- Nb<sub>2</sub>Ba<sub>4</sub>O<sub>9</sub> (P6<sub>3</sub>/m), Pb incorporated on the Ba sublattice (site 3 of 3), substitution level 1/8: LAK (remark: doubtful: it includes the strain energy of another functional's geometry) energy of substitution 3.7 eV
- V<sub>5</sub>B<sub>2</sub>Si (Fmmm), Hf incorporated on the vanadium sublattice (3-fold site), substitution level 1/20: optB88-vdW (remark: doubtful: it includes the strain energy of another functional's geometry) energy of substitution 0.9 eV
- Ti2CGe MAX phase (P63/mmc), Sc substituting for Ti, 1 in 16: r2SCAN (remark: doubtful: it includes the strain energy of another functional's geometry) energy of substitution 0.3 eV
- Os<sub>3</sub>LuB<sub>2</sub> (P6/mmm), Ru incorporated on the Os sublattice, substitution level 1/18: PBEsol energy of substitution -0.3 eV
- In<sub>6</sub>SbAs<sub>2</sub>P<sub>3</sub> (P31m), Sn incorporated on the In sublattice (next to 2 As, 1 P and 1 Sb), substitution level 1/18: r2SCAN (remark: doubtful) energy of substitution 1.0 eV
- AlPt<sub>2</sub>Ti<sub>2</sub>P (R3m), Co incorporated on the Pt sublattice (next to 1 Al, 3 P and 4 Ti), substitution level 1/8: r2SCAN energy of substitution 1.1 eV
- palladium thiophosphate (P-3m1), As incorporated on the P sublattice, substitution level 1/4: PBE+D3(BJ) energy of substitution 1.1 eV
- AcN (P63mc), Hf substituting for Ac, 1 in 18: PBEsol energy of substitution -1.4 eV
- HgCdSTe (R3m), Ag incorporated on the Cd sublattice, substitution level 1/7: r2SCAN energy of substitution 1.4 eV
- Ti<sub>8</sub>N<sub>5</sub> (P-4m2), C incorporated on the N sublattice (site 2 of 4), substitution level 1/10: PBEsol energy of substitution 2.2 eV
- cadmium monosulfide (P6<sub>3</sub>mc), Se incorporated on the S sublattice (site 2 of 4), substitution level 1/24: SevenNet-0 (machine-learned potential) energy of substitution 0.0 eV
- HgCd<sub>2</sub>S<sub>3</sub> (P3m1), Zn incorporated on the Hg sublattice (site 2 of 2), substitution level 1/6: PBE (remark: doubtful: it includes the strain energy of another functional's geometry) energy of substitution -1.3 eV
- SnPbSe<sub>2</sub> (P1), Bi incorporated on the Pb sublattice (site 1 of 3), substitution level 1/6: PBE (remark: doubtful: it includes the strain energy of another functional's geometry) energy of substitution 0.8 eV
- MoWGeSi<sub>3</sub> (P4mm), Sb incorporated on the Ge sublattice, substitution level 1/4: PBEsol energy of substitution 1.5 eV
- K<sub>3</sub>B<sub>2</sub>Nb<sub>3</sub>O<sub>12</sub> (P31m), Ba incorporated on the K sublattice, substitution level 1/6: r2SCAN (remark: doubtful: two programs disagree under PBEsol) energy of substitution -1.9 eV
- ordered Hf<sub>0.5</sub>Zr<sub>0.5</sub>N (P-1), Sc incorporated on the Zr sublattice, substitution level 1/8: r2SCAN energy of substitution -0.8 eV
- rutile-type cobaltous fluoride, Cu incorporated on the Co sublattice, -1.6% biaxial strain in the (001) plane, 1/8 doping: PBEsol energy of substitution 0.2 eV
- rock-salt SnSe (Fm-3m), Ga substituting for Sn, 1 in 16: PBE (remark: doubtful: it includes the strain energy of another functional's geometry) energy of substitution 0.3 eV
- TlGaTeSe (Ama2), P substituting for Se (site 2 of 2), 1 in 8: PBEsol energy of substitution 1.7 eV
- InPS4 (I-4), Ge substituting for P, 1 in 5: PBEsol (remark: doubtful: it includes the strain energy of another functional's geometry) energy of substitution 1.2 eV
- rock-salt titanium(III) nitride, O incorporated on the N sublattice, substitution level 1/16: LDA (remark: doubtful: it includes the strain energy of another functional's geometry) energy of substitution -1.5 eV
- Pt<sub>3</sub>Mg<sub>2</sub>O<sub>8</sub> (R-3m), Bi incorporated on the Mg sublattice, substitution level 1/4: PBEsol energy of substitution 4.2 eV
- InB<sub>3</sub>P<sub>2</sub>Sb<sub>2</sub> (R3m), Sn incorporated on the In sublattice, substitution level 1/4: rVV10 (remark: doubtful: it includes the strain energy of another functional's geometry) energy of substitution 0.7 eV
- ordered Mg<sub>0.4</sub>Zn<sub>0.6</sub>Te (Cm), Ag incorporated on the Zn sublattice (site 3 of 3), substitution level 1/9: PBEsol (remark: doubtful) energy of substitution 1.3 eV